Simulation summary

crystal  space group  system  theory  remark  result
o-hafnium oxide  Pca2$_1$, no. 29  substitutional La on the Hf site, charge +2, spin 3/2, about C1 symmetry, nucleus: O with 3 Hf at 2.08 to 2.30 Å and 1 O at 2.26 Å, 2.79 Å from the atom with the most spin  PBEsol on HSE06 geometries  a lower, rearranged state exists; the ground state is unsure; the defect's images may have set the spin's place; the electron may be partly the host's own  a$_{iso}$(¹⁷O) -10.1 MHz; A$_{dip}$(¹⁷O) (A∥ = A$_{iso}$ + 2A_dip) -21.5 MHz; e²qQ/h for ¹⁷O -6.22 MHz; Voronoi spin population of the atom 0.420 electrons
periclase (magnesium oxide)  -  complex of substitutional Ti on the Mg site and substitutional Al on the Mg site, charge 0, spin 3/2, about C2v symmetry, nucleus: O with 1 Al at 1.99 Å and 5 Mg at 2.09 to 2.22 Å, 4.63 Å from the atom with the most spin, mean of 2 alike  DFT-HSE06  -  a$_{iso}$(¹⁷O) -2.84 MHz; A$_{dip}$(¹⁷O) (A∥ = A$_{iso}$ + 2A_dip) -0.13 MHz; e²qQ/h for ¹⁷O -1.64 MHz; η$_Q$ 0.25; Voronoi spin population of the atom 0.002 electrons; s-projected spin magnetization within the atom's PAW sphere 0.001 electrons